DFT results

PBE run on ordered In0.5Ga0.5Sb (space group P-4m2, no. 115), (2+2) SL finished: bulk modulus = 40 GPa
LDA run on KGeSb (space group P63mc, no. 186) finished: bulk modulus = 31 GPa
EAM (force field) run on Fe2Co2PdPtNi2 (space group Pmmm), 1 + 1 superlattice finished: bulk modulus = 167 GPa
AM05 run on Au3RbPBr (space group P3m1, no. 156) finished: bulk modulus = 17 GPa
PET-OMat-S (machine-learned potential) run on ordered Mg0.5Zn0.5Se (space group Pmc21, no. 26), (1+1) SL finished: bulk modulus = 49 GPa
PET-OMAD-S (machine-learned potential) run on WTaZr (space group Imma, no. 74) finished: bulk modulus = 175 GPa
PBE+D3(BJ) run on ordered Mo0.5W0.5SSe (space group P-6m2, no. 187), (1+1) SL finished: bulk modulus = 61 GPa
PET-OMat-S (machine-learned potential) run on MnFeCoNi (space group Pmmn), 1 + 1 superlattice finished: bulk modulus = 153 GPa